First-principles data

With DFT-r2SCAN, we obtain for AuAlBi in P4/nmm, no. 129 a gold electric field gradient (Vzz) of -1.55 ×10²¹ V/m², an asymmetry parameter of the electric field gradient at Au of 0.00, an Au quadrupolar coupling constant CQ (absolute value) of 20.5 MHz and a highest pure quadrupole resonance frequency of gold of 10.2 MHz. With DFT-r2SCAN, we obtain for Ir2Al9 in P21/c, no. 14 an iridium electric field gradient (Vzz) of 5.63 ×10²¹ V/m², an asymmetry parameter of the electric field gradient at Ir of 0.71, an Ir quadrupolar coupling constant CQ (absolute value) of 111 MHz and a highest pure quadrupole resonance frequency of iridium of 60.0 MHz. With DFT-r2SCAN, we obtain for Ba2RhPtGa6 in R-3m, no. 166 a platinum electric field gradient (Vzz) of 4.98 ×10²¹ V/m² and an asymmetry parameter of the electric field gradient at Pt of 0.00. Calculations on KPt6AgB2 in P6/mmm, no. 191 with DFT-r2SCAN yield a platinum electric field gradient (Vzz) of -7.92 ×10²¹ V/m² and an asymmetry parameter of the electric field gradient at Pt of 0.95. With DFT-r2SCAN, we obtain for Y2CuAu in Amm2, no. 38 a gold electric field gradient (Vzz) of 23.3 ×10²¹ V/m² and an asymmetry parameter of the electric field gradient at Au of 0.74. With DFT-r2SCAN, we obtain for La2IrPd in P21/m, no. 11 an iridium electric field gradient (Vzz) of -14.5 ×10²¹ V/m², an asymmetry parameter of the electric field gradient at Ir of 0.72, an Ir quadrupolar coupling constant CQ (absolute value) of 287 MHz and a highest pure quadrupole resonance frequency of iridium of 155 MHz. Calculations on Ca2Au2Bi in Cmmm, no. 65 with r²SCAN+rVV10 yield a gold electric field gradient (Vzz) of 28.2 ×10²¹ V/m² and an asymmetry parameter of the electric field gradient at Au of 0.29. Calculations on alpha-HgI2 in P42/nmc, no. 137 with r²SCAN+rVV10 yield a mercury electric field gradient (Vzz) of -3.22 ×10²¹ V/m², an asymmetry parameter of the electric field gradient at Hg of 0.00, a Hg quadrupolar coupling constant CQ (absolute value) of 30.2 MHz and a highest pure quadrupole resonance frequency of mercury of 15.1 MHz.